When rhombohedral InGaZnO$_4$ (R3m) with Re substituting for 11.1% of the In (1.4×10²¹ dopants per cm³) (layered crystal, Ga and Zn never sharing a layer, neutral dopant supercell, cell not relaxed after doping (undoped r2SCAN lattice), m site) is calculated with r2SCAN (remark: not checked against measurements; the cell's shape limits the site symmetry), the average first-shell distance around rhenium is 2.060 Å, the smallest first-neighbour distance around rhenium is 2.055 Å, the maximum nearest-neighbor (NN) distance d$_{max}$ of Re is 2.066 Å, the distance of Re from the ideal lattice position is 0.00 Å and the mean nearest-neighbour distance at the substitution site in the pristine host is 2.188 Å. We ran LAK on r²SCAN geometries on a Zn atom (bonded to 4 O; 2.50 Å from the defect) at interstitial H (charge +1; as a hydroxyl; nearest metals In at 2.5 Å, Zn at 2.5 Å, Zn at 2.6 Å, Zn at 2.8 Å and Zn at 2.8 Å) in non-crystalline In-Zn oxide of metal composition In:Zn = 1:5 (remark: such values missed their lab check; a learned potential made the glass; includes a lasting rearrangement of the glass; the sign means little, as η is near 1) and found that its ⁶⁷Zn C_Q is -24.9 MHz.